Simulation summary

r2SCAN predicts that tetragonal Sc5As2Se (space group No. 129) has a density of 4.70 g/cm³, an energy above competing phases of 24 meV/atom, a cohesive energy of 4.83 eV/atom and a states at Fermi level of 0.58 per eV per atom.
r2SCAN predicts that monoclinic Sr2ScRuO6 (space group No. 14) has a density of 5.47 g/cm³, an energy above competing phases of -70 meV/atom and a cohesive energy of 5.87 eV/atom.